First-principles data

PBEsol run on CrNiSe2 (P-3m1), +1.6% uniaxial strain along [1-100] finished: magnetic moment = 0.6 Bohr magnetons per atom
vdW-DF-cx run on MnAu2 (I4/mmm), +1.6% equibiaxial strain in (001) finished: magnetic moment = 1.3 Bohr magnetons per atom; vs experiment: unstrained MnAu2 (tetragonal, I4/mmm): saturation moment per atom 1.16 μB (in a saturating field, field-induced ferromagnetic state, extrapolated to infinite field and 0 K, magnetization)
PBE+U run on Cs2Fe3CoF10 (P-1) finished: magnetic moment = 0.1 Bohr magnetons per atom
r2SCAN run on RuH3 (R-3c) finished: magnetic moment = 0.2 Bohr magnetons per atom